First-principles data

Pt4In5Ga3 (P-43m) was studied in MACE-MPA-0 (machine-learned potential) (remark: without LO-TO splitting), where its ω_max(Γ) equals 173 cm^-1.
Sn2Zn3O5 (Imm2) was studied in SevenNet-l3i5 (machine-learned potential) (remark: without LO-TO splitting), where its ω_max(Γ) equals 510 cm^-1.
Within PET-OMat-S (machine-learned potential), ZrScAuGa (F-43m) (remark: without LO-TO splitting) is found to have an ω_max(Γ) of 192 cm^-1.
GeSi7 (P-43m) (-3.6% biaxial strain in the (001) plane) was studied in DFT-r2SCAN (remark: without LO-TO splitting), where its ω_max(Γ) equals 536 cm^-1.
HfZr2NbSi4 (Pmm2) was studied in PET-OMat-S (machine-learned potential) (remark: without LO-TO splitting), where its ω_max(Γ) equals 373 cm^-1.
Sn2CSi5 (P-42m) was studied in DFT-PBEsol (remark: without LO-TO splitting), where its ω_max(Γ) equals 559 cm^-1.
Within PET-OMAD-S (machine-learned potential), BaTiAg2Sb4 (P4mm) (remark: without LO-TO splitting) is found to have an ω_max(Γ) of 199 cm^-1.
TiRuPtSi2 (I-4m2) was studied in PET-OMat-S (machine-learned potential) (remark: without LO-TO splitting), where its ω_max(Γ) equals 566 cm^-1.
Zn3CdF8 (Pm-3m) was studied in DFT-PBE (remark: without LO-TO splitting), where its ω_max(Γ) equals 447 cm^-1.
GaAl5N3P3 (Cm) was studied in MACE-MPA-0 (machine-learned potential) (remark: without LO-TO splitting), where its ω_max(Γ) equals 604 cm^-1.
Within GFN1-xTB (tight binding), HfZr3Se8 (P-3m1) (-0.8% biaxial strain in the (0001) plane) (remark: doubtful: it relaxed to a cell whose proportions differ from the given one's by over 8%; without LO-TO splitting) is found to have an ω_max(Γ) of 222 cm^-1.
hexagonal La2O2S (+2.4% biaxial strain in the (11-20) plane, other dimensions held) was studied in DFT-PBEsol (remark: without LO-TO splitting), where its ω_max(Γ) equals 388 cm^-1.